Calculated properties

Compound, Symmetry, Method, Electron mass (in the ab plane) [m_e], Electron mass (along c) [m_e]
RbIO3, R3m, r2SCAN meta-GGA, 0.59, 0.58
rhombohedral Pb₂SeS, "R3̄m, rhombohedral", r²SCAN+rVV10, 0.18, 0.17